Computed values

Within PBEsol, a (110) film of HfAu2Zn (about 9 Å thick) is found to have a work function Φ of 4.67 eV.
Within HSE06, a lead-on-vanadium substitution in karelianite (V2O3) (1 out of 16) is found to have a DOS within ~0.4 eV of E_F of 0.009 states/eV per atom, a net spin magnetic moment per cell of 29 Bohr magnetons and a highest spin moment of any atom of 1.695 Bohr magnetons.